PtCu$_{2}$Al$_{2}$ in P3m1
functional: DFT-PBEsol
softest optical mode frequency at q = 0 (negative if unstable): 103.5 cm⁻¹

phase III potassium nitrate, -0.5% biaxial strain in the (10-10) plane
functional: DFT-PBEsol
electron effective mass: 2.62 m0